First-principles data

[Stillinger-Weber (force field)] ordered Zn0.25Cd0.75S (P-43m): mixing enthalpy with respect to F-43m ZnS and F-43m CdS = 16.88 meV per atom